With r2SCAN, we obtain for Ag substituting for Cu in Ir4Cu (space group I4/m) (1 in 8) an electronic density of states near the Fermi level (within about 0.4 eV) of 0.890 states/eV per atom. Calculations on neutral Ir on the Fe site in V6FeIr (space group Pm-3) (32-site supercell) with PBEsol yield an electronic density of states near the Fermi level (within about 0.4 eV) of 0.780 states/eV per atom. With HSE06, we obtain for a Zn atom occupying a Cu lattice site (next to 2 Co, 6 Cu and 4 Ni) in CoNiCu2 (space group P2/m) (25% Zn doping) an electronic density of states near the Fermi level (within about 0.4 eV) of 0.212 states/eV per atom, a spin polarization near the Fermi level of 6.30 %, a net spin magnetisation per cell of 5.328 Bohr magnetons and a maximum spin magnetic moment on a single atom of 2.119 Bohr magnetons. With TM, we obtain for the neutral Hf vacancy (8-fold site) in Hf5In3 (space group P6_3/mcm) (32-site supercell) an electronic density of states near the Fermi level (within about 0.4 eV) of 0.894 states/eV per atom. With MS1, we obtain for La2Cu2O5 (space group P4_2/m) an electronic density of states near the Fermi level (within about 0.4 eV) of 0.354 states/eV per atom. With SOGGA, we obtain for SrPdAgGe2 (space group I-4m2) an electronic density of states near the Fermi level (within about 0.4 eV) of 0.453 states/eV per atom. With PBEsol, we obtain for a N atom occupying an O lattice site (6-fold site) in orthorhombic La2CuO4 (1 out of 16) an electronic density of states near the Fermi level (within about 0.4 eV) of 0.222 states/eV per atom. With SCAN+rVV10, we obtain for a P atom occupying an As lattice site (site 1 of 2) in Sc8GeAs5 (space group I-4) (1 out of 10) an electronic density of states near the Fermi level (within about 0.4 eV) of 0.842 states/eV per atom. With r2SCAN+SOC, we obtain for neutral interstitial Si in Ba5GaSi2 (space group I4/mcm) (32-site supercell) an electronic density of states near the Fermi level (within about 0.4 eV) of 0.724 states/eV per atom. With r2SCAN, we obtain for a F atom occupying a C lattice site (site 1 of 3) in Ti3MoC3N (space group R3m) (1 out of 12) an electronic density of states near the Fermi level (within about 0.4 eV) of 0.350 states/eV per atom. Calculations on VMn2Al5 (space group I4/mmm) with r2SCAN (remark: doubtful) yield an electronic density of states near the Fermi level (within about 0.4 eV) of 0.412 states/eV per atom, a spin polarization near the Fermi level of -24.63 % and a maximum spin magnetic moment on a single atom of 2.878 Bohr magnetons. Calculations on the neutral Ir vacancy (site 3 of 3) in WIr2Rh (space group Amm2) (32-site supercell) with r2SCAN yield an electronic density of states near the Fermi level (within about 0.4 eV) of 0.592 states/eV per atom. With r2SCAN, we obtain for Si substituting for Pt in L12 TiPt3 (space group Pm-3m) (1 in 24) (remark: doubtful) an electronic density of states near the Fermi level (within about 0.4 eV) of 0.882 states/eV per atom. Calculations on Mo substituting for Nb (site 3 of 3) in HfNb3CN2 (space group C2) (1 in 15) with r2SCAN yield an electronic density of states near the Fermi level (within about 0.4 eV) of 0.385 states/eV per atom. Calculations on the neutral Cr vacancy in Cr2Ir (space group Fd-3m) (24-site supercell) with HSE06 yield an electronic density of states near the Fermi level (within about 0.4 eV) of 0.470 states/eV per atom. Calculations on a Bi atom occupying a Ge lattice site (9-fold site) in ScNi6Ge4 (space group P-6m2) (1 out of 12) with r2SCAN+SOC (remark: doubtful: the average over energy may be far from the value at the Fermi level itself, and can even change the other way) yield an electronic density of states near the Fermi level (within about 0.4 eV) of 0.509 states/eV per atom.